Computed values

According to AM05, Br3 In1 Mg1 (0 1 0) (Pnma, orthorhombic) (slab thickness = 3.9 Å) has a valence band maximum below the vacuum level of 6.01 eV. At the rev-vdW-DF2 level, S-site Br (site 1 of 7) in Mo2 Nb2 S7 Se1 (P3m1, trigonal) (1/21 substitution) shows a substitution energy of -0.27 eV. According to DFT (LDA), S4 Te1 Zr1 (P2/m, monoclinic) has a V/N of 22.2 Å³ per atom. At the optB88-vdW level, a neutral vacancy on the Al sublattice in Al1 Ba2 Ga1 (R3m, rhombohedral) (28-atom simulation cell) shows a D(E) averaged from about 0.4 eV below to about 0.4 eV above E_F of 0.898 states/eV per atom. At the hybrid DFT (HSE06) level, In-site Sb in thortveitite-type In2Si2O7 (1/10 substitution) shows a substitution energy of 1.98 eV. At the hybrid DFT (HSE06) level, In3 Ru1 (1 0 0) (P4_2/mnm, tetragonal) (slab thickness = 14.0 Å) (remark: doubtful: it includes the strain energy of another functional's geometry) shows a γ_surf of 1.63 J m-2. At the optB88-vdW level, A15 Nb3Te shows a D(E) averaged from about 0.4 eV below to about 0.4 eV above E_F of 0.532 states/eV per atom. According to DFT (r2SCAN), the (100) surface of Nb2Pd (Fmmm) (3.6 Å film) has a γ_surf of 2.41 J m-2.